BaSiO3(001) on a cubic ZnS(110) substrate
functional: r2SCAN+rVV10 with HSE06 band edges
VBM of the film relative to the substrate: -1.94 eV
CBM of the film relative to the substrate: 1.11 eV

NaCl(110) on a La2Hf2O7(110) substrate
functional: r2SCAN+rVV10 with HSE06 band edges
VBM of the film relative to the substrate: -0.556 eV
CBM of the film relative to the substrate: 0.225 eV

InAs(110) on a RbH(110) substrate, coincidence cell 3
functional: r2SCAN+rVV10 with HSE06 band edges
VBM of the film relative to the substrate: 2.14 eV
CBM of the film relative to the substrate: -1.47 eV

NaF(100) on a MgSc2S4(100) substrate
functional: r2SCAN+rVV10 with HSE06 band edges
VBM of the film relative to the substrate: -2.90 eV
CBM of the film relative to the substrate: 3.32 eV

LiOH(001) on a ScAlN2(010) [wurtzite (10-10)] substrate
functional: r2SCAN+rVV10 with HSE06 band edges
VBM of the film relative to the substrate: -1.80 eV
CBM of the film relative to the substrate: 0.176 eV

Fm-3m SrF2(111) on F-43m CdS(111)B, fit 3
functional: r2SCAN+rVV10 with HSE06 band edges
VBM of the film relative to the substrate: -3.99 eV
CBM of the film relative to the substrate: 2.97 eV

RbN3(100) on a SnSb2Te4(0001) substrate
functional: r2SCAN+rVV10 with HSE06 band edges
VBM of the film relative to the substrate: -1.45 eV
CBM of the film relative to the substrate: 3.90 eV

PbZrO3(001) on a cubic SrZrO3(100) substrate
functional: r2SCAN+rVV10 with HSE06 band edges
VBM of the film relative to the substrate: 0.733 eV
CBM of the film relative to the substrate: -0.582 eV

KMgF3(110) on a BaZnO2(01-12) substrate
functional: r2SCAN+rVV10 with HSE06 band edges
VBM of the film relative to the substrate: -3.89 eV
CBM of the film relative to the substrate: 1.92 eV

NaCl(100) on an InSb(110) substrate
functional: r2SCAN+rVV10 with HSE06 band edges
VBM of the film relative to the substrate: -3.00 eV
CBM of the film relative to the substrate: 3.46 eV

CaSO4(100) on a MgTe2O5(010) substrate
functional: r2SCAN+rVV10 with HSE06 band edges
VBM of the film relative to the substrate: -2.34 eV
CBM of the film relative to the substrate: 2.60 eV

Fm-3m RbF(100) on R-3m NaErS2(10-14)
functional: r2SCAN+rVV10 with HSE06 band edges
remark: 4f levels left out
VBM of the film relative to the substrate: -5.02 eV
CBM of the film relative to the substrate: -0.418 eV